Computed values

| Crystal | System | Method | Remark | Quadrupole coupling C_Q of ¹⁷O [MHz] | Field-gradient asymmetry η |
|---|---|---|---|---|---|
| InGaZnO4 in the amorphous phase | O atom (bonded to 1 In and 2 Ga; 3.11 Å from the defect) at interstitial H (charge -1; as H on metal; nearest metals Ga at 1.6 Å, Zn at 2.9 Å, Ga at 3.2 Å, In at 3.2 Å and Ga at 3.3 Å) | r²SCAN | such values missed their lab check; a learned potential made the glass; usually not the lowest form at this charge | -4.32 | 0.80 |